Calculated properties

We ran r2SCANh on rhombohedral TlBrO₃ (space group R3m) and found that its magnetic moment is 0.00 μB/atom. When trigonal Cs₂CuSbBr₆ (space group P3m1) is calculated with HSEsol, the magnetic moment is 0.00 μB/atom. When cubic Ti₂TcZn (space group Fm3̄m) is calculated with r²SCAN, the magnetic moment is 0.00 μB/atom. We ran HSE06 on Lu2BiO2 (space group I4/mmm) and found that its magnetic moment is 0.00 μB/atom. We ran HSE06 on orthorhombic Ba₃ZrO₅ (space group Immm) and found that its magnetic moment is 0.00 μB/atom. When ZrAuAl (space group F-43m) is calculated with r²SCAN, the magnetic moment is 0.00 μB/atom. When famatinite-type Cu₃SbSe₄ is calculated with r2SCAN+rVV10, the magnetic moment is 0.00 μB/atom. We ran r²SCAN on rhombohedral SrZrO₃ (space group R3̄) and found that its magnetic moment is 0.00 μB/atom. When orthorhombic Nb₅Si₂B (space group Ima2) is calculated with PBE, the magnetic moment is 0.00 μB/atom. When tetragonal Ca₂SbCl (space group I4₁/amd) is calculated with r2SCAN+rVV10, the magnetic moment is 0.00 μB/atom. When RbNaVSe3 (space group C2/c) is calculated with r2SCAN+rVV10 (remark: the magnetic order is undecided), the magnetic moment is 0.17 μB/atom. When NaIrSe2 (space group P-3m1) is calculated with r2SCAN+rVV10, the magnetic moment is 0.00 μB/atom.